First-principles data

CdMgO₄Zn₂ [R3m, #160], (112̄0) in-plane biaxial strain of +3%, no out-of-plane cell relaxation by SCAN -> directionally averaged hole effective mass (harmonic mean) 0.664 m_e
HfTa2VC3 [R3m] by MACE-MPA-0 (machine-learned potential) -> lowest ω_opt(Γ) (< 0 if imaginary) 80.49 1/cm
Ag₃AlCo₃ [R3m, #160] by r²SCAN -> DOS within ~0.2 eV of E_F 0.588 states/eV per atom, spin polarization near E_F -52.01 %, highest spin magnetic moment among all atomic sites 2.057 μ_B
BiO₆PPb [P312, #149] by r²SCAN -> electron effective mass m* 0.37 m_e